First-principles data

formula  space group  system  method  remark  result
orthorhombic Pd5AuInBi  No. 71  -  r2SCAN  -  mixing enthalpy with respect to I4/mmm Pd5AuIn2 and I4/mmm Pd5AuBi2 -8.941 meV atom⁻¹
trigonal ZrNb3CN3  No. 156  -  HSE03  -  mean density of states in a window of roughly ±0.4 eV centred on EF 0.335 states/eV per atom
trigonal V2SnO6  No. 162  -  PBEsol  -  minimum optical phonon frequency ω_min at the Γ point (imaginary modes negative) -219.5 1/cm
orthorhombic VGaO3  No. 63  (110) surface, t_film = 9.0 Å  BEEF-vdW  not the ground state  maximum local spin moment 1.696 μB
orthorhombic TiRhPdCu  No. 47  V_Ti^{×} defect, 32-atom simulation cell  HSE06  -  mean density of states in a window of roughly ±0.4 eV centred on EF 0.264 states/eV per atom
H4NI  P4/nmm  sheet, 1 layer  BEEF-vdW  -  ionization energy 6.84 eV
monoclinic Rb3KZn2Sn2  No. 6  -  B1WC  -  computed electronic band gap 1.00 eV
monoclinic K2OsBr6  No. 12  -  HSE06  -  a-axis lattice constant 12.59 Å; b-axis length 7.575 Å; length of lattice vector c 7.720 Å; ρ_calc 4.233 g cm⁻³; average nearest-neighbor distance ⟨dNN⟩ 2.695 Å; cell angle beta (conventional cell) 127.2 deg